DFT results

crystal	symmetry	case	theory	remark	E − EFM (FM-initialized reference) [meV per Mn atom]
MnP2O7	P63/m	spins alternating (0001) planes	PBE+U	doubtful: it includes the strain energy of another functional's geometry	0.53
barium manganese arsenide (BaMn2As2)	I4/mmm	ferromagnetic (100) planes stacked antiferromagnetically	AM05	doubtful: it includes the strain energy of another functional's geometry	-154.8
manganese selenate (MnSeO4)	Cmcm	spin-paired calculation	PBEsol	doubtful	-394.8
manganese gallium nitride (Mn3GaN)	Pm-3m	ferromagnetic (111) planes stacked antiferromagnetically	SCAN	doubtful: it includes the strain energy of another functional's geometry	-178.4
dimanganese arsenide (Mn2As)	P4/nmm	spin-paired calculation	PBE+rVV10L	doubtful: it includes the strain energy of another functional's geometry	184.7
ScMn2AlC	P4/mmm	spin-paired calculation	MS2	doubtful: it includes the strain energy of another functional's geometry	202.9
InMn2AlSn2	P4mm	spin-paired calculation	r2SCAN	doubtful: it includes the strain energy of another functional's geometry	1018
BaSrMn2O6	P-6m2	spin-paired calculation	PBEsol+U	doubtful: it includes the strain energy of another functional's geometry	2145
K6MnTe4	P6_3mc	spin-paired calculation	PBE	doubtful: it includes the strain energy of another functional's geometry	2824
MnPtGe	P6_3/mmc	spin-paired calculation	LDA	doubtful: it includes the strain energy of another functional's geometry	550.0
L12 MnZn3	Pm-3m	no spin	PBEsol	doubtful: it includes the strain energy of another functional's geometry	378.6
InMnO3	P63/mmc	no spin	r2SCAN	doubtful: it includes the strain energy of another functional's geometry	2264
Na4Mn4PAs3	Pmm2	ferromagnetic (100) planes stacked antiferromagnetically	optB88-vdW	doubtful: it includes the strain energy of another functional's geometry	-243.2
2H-barium manganite	P6_3/mmc	spin-paired calculation	WC	doubtful: it includes the strain energy of another functional's geometry	495.6
MnCdTe2	R3m	ferromagnetic (0001) planes stacked antiferromagnetically	PBE	doubtful: it includes the strain energy of another functional's geometry	-7.79
Mn3S2Se	I-4m2	spin-paired calculation	LAK	doubtful: it includes the strain energy of another functional's geometry	2595
MgMn6Sn6	P6/mmm	spin-paired calculation	PBEsol	doubtful: it includes the strain energy of another functional's geometry	418.9
antiperovskite Mn3GaC	Pm-3m	spins alternating (111) planes	BLYP	doubtful: it includes the strain energy of another functional's geometry	-10.02